Computed values

| Compound | Method | Remark | Result | experiment |
|---|---|---|---|---|
| La/BAs (110) Schottky junction | r2SCAN with HSE06 band edges | this method failed a lab check: a barrier's change between two contacts on one III–V crystal; this method failed a lab check: a barrier's change between two nitrides or other such compounds on Si or Ge | barrier height ΦBn 1.44 eV; barrier height ΦBp 0.322 eV | - |
| NiAl (110)/ZrO2-ended BaZrO3 (001) | r2SCAN+rVV10 with HSE06 band edges | - | barrier height ΦBn 1.38 eV | - |
| hexagonal Y5Ge3 (0001) contact on rhombohedral MgTiO3 (0001) | r2SCAN+rVV10 with HSE06 band edges | this method failed a lab check: a barrier's change between two metals on one substrate | barrier height ΦBn 0.602 eV; barrier height ΦBp 4.66 eV | - |
| NaCl-type NdSb (100) contact on cubic KCl (100), lattice match 2 | r2SCAN+rVV10 with HSE06 band edges | this method failed a lab check: a barrier's change between two metals on one substrate; 4f levels left out | barrier height ΦBn 2.36 eV; barrier height ΦBp 4.23 eV | - |
| Co (0001)/SnO2-ended BaSnO3 (001) | r2SCAN+rVV10 with HSE06 band edges | - | barrier height ΦBn -0.139 eV | - |
| cubic Laves phase YPt2 (100) contact on tetragonal AgIn5Se8 (001) | r2SCAN+rVV10 with HSE06 band edges | this method failed a lab check: a barrier's change between two metals on one substrate | barrier height ΦBn -0.0726 eV; barrier height ΦBp 1.25 eV | - |
| monoclinic CuAl (001) contact on orthorhombic Ag3PS4 (010) | r2SCAN+rVV10 with HSE06 band edges | this method failed a lab check: a barrier's change between two metals on one substrate | barrier height ΦBn 1.52 eV; barrier height ΦBp 0.772 eV | - |
| hexagonal TaB2 (10-11) contact on monoclinic As2S3 (010) | r2SCAN+rVV10 with HSE06 band edges | this method failed a lab check: a barrier's change between two metals on one substrate | barrier height ΦBn 1.30 eV; barrier height ΦBp 1.40 eV | - |
| monolayer GaSe on Ti2CCl2 | r2SCAN+rVV10 with HSE06 band edges | this method failed a lab check: a barrier's change between two contacts, against spectra | barrier height ΦBn 1.35 eV; barrier height ΦBp 1.64 eV | - |
| Fm-3m Ag(100) on Pbam PbZrO3(001) | r2SCAN+rVV10 with HSE06 band edges | this method failed a lab check: a barrier's change between two metals on one substrate | barrier height ΦBn 0.973 eV; barrier height ΦBp 2.56 eV | - |
| Fe on Ge(111) | r2SCAN with HSE06 band edges | - | barrier height ΦBn 0.579 eV; barrier height ΦBp 0.0741 eV | Fe on Ge: Schottky barrier for electrons 0.42 eV (300 K, n-type; average where reported values spread) |
| WSi2N4 monolayer supported on TaSe2 | r2SCAN+rVV10 with HSE06 band edges | this method failed a lab check: a barrier's change between two contacts, against spectra | barrier height ΦBn 2.32 eV; barrier height ΦBp 0.374 eV | - |
| TiS3 monolayer supported on NiAl (110) | r2SCAN+rVV10 with HSE06 band edges | this method failed a lab check: a barrier's change between two contacts, against spectra | barrier height ΦBn 0.131 eV; barrier height ΦBp 0.985 eV | - |
| AlB2-type YSi2 (10-10) contact on orthorhombic SrHfO3 (010) | r2SCAN+rVV10 with HSE06 band edges | this method failed a lab check: a barrier's change between two metals on one substrate | barrier height ΦBn 2.20 eV; barrier height ΦBp 3.54 eV | - |
| Pd (111)/MgTiO3 (0001) | r2SCAN+rVV10 with HSE06 band edges | - | barrier height ΦBn 2.77 eV | - |
| BaSi/Ge (110) Schottky junction | r2SCAN with HSE06 band edges | - | barrier height ΦBn 0.675 eV; barrier height ΦBp -0.0219 eV | - |